First-principles data

[r2SCAN meta-GGA] YCl, S substituting for Cl in a sheet, dopant: S, 25% (remark: doubtful): work function = 3.80 eV
[DFT-LDA] IrCoCdSi (P4mm), (110) surface, 8.0 Å film: work function = 5.04 eV
[r2SCAN meta-GGA] Hf₂Si, (101) slab, ≈10 Å thick, Si → Ge substitution at the outermost Si sites: work function = 3.45 eV
[DFT (PBE)] SrSc₂HfGe₂(100) surface (I4mm), d_slab = 6.3 Å: work function = 3.29 eV